Simulation summary

Q: What does r²SCAN give for an O vacancy holding one H in amorphous InGaZnO4 of low density (5.24 g/cm³) (remark: a learned potential made the glass; not checked against measurements)?
A: The standard deviation among sites of the lowest single-hop barrier for hydrogen hopping from a metal to a hydroxyl, charge state +1 is 0.27 eV and the σ(E$_a$,min) over sites for a single metal-to-metal H hop, q = +1 is 0.68 eV.

Q: What does HISS give for oxygen vacancy in 2:3:1 amorphous In-Ga-Zn oxide (In:Ga:Zn cation ratio) (remark: a learned potential made the glass; not checked against measurements)?
A: The σ of the lowest one-hop vacancy barrier over sites, charge +2 is 0.52 eV.

Task: estimate the HSE result for interstitial H in a non-crystalline In-Ga-Zn mixed oxide (In:Ga:Zn = 3:1:1 by moles of metal) (remark: a learned potential made the glass; not checked against measurements; in r2SCAN it would probably ionise first at some sites).
Answer: σ(E$_a$,min) over sites for a single metal-to-metal H hop, q = -1 0.30 eV

Q: What does HSE give for hydrogen interstitial (H_i) in amorphous In$_2$O$_3$ (remark: a learned potential made the glass; not checked against measurements; in r2SCAN it would probably ionise first at some sites; a larger cell would probably lower r2SCAN's barrier at some sites)?
A: The σ(E$_a$,min) over sites for a single metal-to-metal H hop, q = -1 is 0.46 eV.

Q: What does HISS give for oxygen vacancy in 1:1:4 amorphous In-Ga-Zn oxide (In:Ga:Zn cation ratio) (remark: a learned potential made the glass; not checked against measurements)?
A: The σ of the lowest one-hop vacancy barrier over sites, charge +2 is 0.36 eV.

Task: estimate the HSE06 (relaxed in HSE06) result for an O vacancy occupied by two H in amorphous Ga-Zn oxide with Ga:Zn = 1:1 (remark: a learned potential made the glass; not checked against measurements).
Answer: σ(E$_a$,min) over sites for a single metal-to-metal H hop, q = 0 0.58 eV, site-to-site SD of min. single-hop barrier (2 metal-bound H → H$_2$, charge 0) 0.31 eV and site-to-site spread (one standard deviation) of the lowest elementary-hop barrier from two metal-coordinated H to one metal-coordinated H plus a hydroxyl in the 0 charge state 0.21 eV

Task: estimate the HSE result for a V_O filled by two H in amorphous In-Ga-Zn-O, In:Ga:Zn = 10:1:1 (remark: a learned potential made the glass; not checked against measurements; in r2SCAN it would probably ionise first at some sites; a larger cell would probably lower r2SCAN's barrier at most sites).
Answer: site-to-site spread (one standard deviation) of the lowest elementary-hop barrier from two metal-coordinated H to one metal-coordinated H plus a hydroxyl in the 0 charge state 0.52 eV

Q: What does HISS give for hydrogen interstitial defect in a-In-Zn-O, In/Zn = 5/1 (remark: a learned potential made the glass; not checked against measurements; in r2SCAN it would probably ionise first at some sites; a larger cell would probably lower r2SCAN's barrier at some sites)?
A: The σ(E$_a$,min) over sites for a single metal-to-metal H hop, q = -1 is 0.40 eV.

Task: estimate the HSE result for interstitial H in amorphous In-Ga-Zn oxide (In:Ga:Zn = 3:2:1) (remark: a learned potential made the glass; not checked against measurements; in r2SCAN it would probably ionise first at some sites).
Answer: σ(E$_a$,min) over sites for a single metal-to-metal H hop, q = -1 0.39 eV

Q: What does HSE give for hydrogen interstitial defect in a-Ga-Zn-O, Ga/Zn = 1/2 (remark: a learned potential made the glass; not checked against measurements)?
A: The σ$_{sites}$ of the minimum single-hop proton hopping barrier to another O, q = +1 is 0.21 eV.

Task: estimate the HSE result for a V_O filled by two H in amorphous In-Ga-Zn-O, In:Ga:Zn = 3:1:2 (remark: a learned potential made the glass; not checked against measurements; in r2SCAN it would probably ionise first at some sites; a larger cell would probably lower r2SCAN's barrier at some sites).
Answer: site-to-site spread (one standard deviation) of the lowest elementary-hop barrier from two metal-coordinated H to one metal-coordinated H plus a hydroxyl in the 0 charge state 0.26 eV

Q: What does HSE06 (relaxed in HSE06) give for an O vacancy holding one H in amorphous In-Ga oxide (In:Ga = 3:1) (remark: a learned potential made the glass; not checked against measurements; in r2SCAN it would probably ionise first at some sites)?
A: The standard deviation among sites of the lowest single-hop barrier for hydrogen hopping from a metal to a hydroxyl, charge state +1 is 0.36 eV and the σ(E$_a$,min) over sites for a single metal-to-metal H hop, q = +1 is 0.54 eV.